Compound	Space group	Theory	Maximum local moment m_max [μB]	Magnetisation μ0M [T]	Magnitude of the spin polarisation of the Fermi-level density of states [%]
TiMn	Pm-3m	r²SCAN	2.16	0.39	72